With r²SCAN + transition-state theory, we obtain for hydrogen interstitial defect in amorphous In-Ga-Zn oxide of metal composition In:Ga:Zn = 5:1:6 (162-atom cell, configuration 6) (remark: a learned potential made the glass; the activation energy is too high, to judge by measurements) a log10 of the defect's diffusivity in cm²/s (charge +1, at 100 °C) of -15.4, a log10 of the defect's diffusivity in cm²/s (charge +1, at 200 °C) of -12.4, a log10 of the defect's diffusivity in cm²/s (charge +1, at 300 °C) of -10.5 and a log10 of the defect's diffusivity in cm²/s (charge +1, at 400 °C) of -9.1.